Computed values

We ran r²SCAN on a Zn atom (bonded to 4 O; to 5 O without the defect; 2.82 Å from the defect) at interstitial H (charge -1; as a hydroxyl; nearest metals Zn at 2.5 Å, In at 2.7 Å, Zn at 2.7 Å, Zn at 2.8 Å and In at 3.1 Å) in amorphous In-Ga-Zn oxide (In:Ga:Zn = 2:1:3) (remark: not checked against measurements; a learned potential made the glass; metals trap two of the electrons, and in HSE06 such forms are almost never as stable as charge +1; includes a lasting rearrangement of the glass; without the cell's charged background, about 0.2 eV higher per unit of positive charge; with the core hole its sign may differ) and found that its initial-state chemical shift of the Zn 1s binding energy from its mean in the defect-free film is 0.02 eV and its initial-state Zn 1s core-level shift (CLS) from the same atom's binding energy in the pristine structure is 0.01 eV.
We ran r²SCAN on a Zn atom (with a share of the trapped electrons; neighbours O at 2.00, 2.08 and 2.24 Å; nearest metal Zn at 2.44 Å; 1.53 Å from the defect) at an O vacancy (charge 0; the missing O was bonded to 3 Zn; nearest metals Zn at 1.5 Å, Zn at 1.7 Å, Zn at 1.7 Å, Zn at 2.9 Å and Zn at 3.2 Å) in amorphous ternary oxide containing indium and zinc in a mole ratio of 1 to 2 (remark: not checked against measurements; a learned potential made the glass; with the core hole its sign may differ) and found that its initial-state chemical shift of the Zn 1s binding energy from its mean in the defect-free film is 1.02 eV and its initial-state Zn 1s core-level shift (CLS) from the same atom's binding energy in the pristine structure is 0.86 eV.
When a Zn atom (bonded to 3 O and 1 H; to 4 O without the defect; 1.65 Å from the defect) at an O vacancy holding one H (charge -1; as H on metal; the missing O was bonded to 2 Ga and 1 Zn; nearest metals Zn at 1.8 Å, Ga at 1.8 Å, Ga at 2.4 Å, Ga at 3.0 Å and Ga at 3.2 Å) in amorphous ternary oxide containing gallium and zinc in a mole ratio of 2 to 1 is calculated with r²SCAN (remark: not checked against measurements; a learned potential made the glass; it may ionize in a larger cell; metals trap two of the electrons; without the cell's charged background, about 0.2 eV higher per unit of positive charge; with the core hole its sign may differ), the initial-state chemical shift of the Zn 1s binding energy from its mean in the defect-free film is 0.40 eV and the initial-state Zn 1s core-level shift (CLS) from the same atom's binding energy in the pristine structure is 0.47 eV.
We ran r²SCAN on a Zn atom (bonded to 4 O; 2.50 Å from the defect) at an O vacancy with one H 3.5 Å away (charge -1; as H on metal; the missing O was bonded to 1 In and 3 Zn; the metals nearest to the vacant site are Zn at 1.5 Å, Zn at 2.0 Å, Zn at 2.1 Å, In at 2.1 Å and In at 3.5 Å) in amorphous ternary oxide containing indium and zinc in a mole ratio of 1 to 3 (remark: not checked against measurements; a learned potential made the glass; it may ionize in a larger cell; metals trap two of the electrons, and in HSE06 such forms are almost never as stable as charge +1; without the cell's charged background, about 0.2 eV higher per unit of positive charge; with the core hole its sign may differ) and found that its initial-state chemical shift of the Zn 1s binding energy from its mean in the defect-free film is -0.04 eV and its initial-state Zn 1s core-level shift (CLS) from the same atom's binding energy in the pristine structure is -0.09 eV.